Simulation summary

Crystal; Symmetry; System; Functional; Surface energy per unit area [J m⁻²]
(001)-oriented LaScO3 surface; P2_1/m; 12.8 Å slab; r2SCAN+rVV10; 0.81
(110)-oriented SrScAgSSe2 surface; Cmcm; 7.7 Å slab; r2SCAN+D3(BJ)-ATM; 0.75
(0001)-oriented RhAl3 surface; P6_3/mmc; 15.5 Å slab; DFT-r2SCAN; 1.52
(10-10)-oriented TaIrRh surface; P6_3/mmc; 11.4 Å slab; PET-OMAD-S (machine-learned potential); 2.65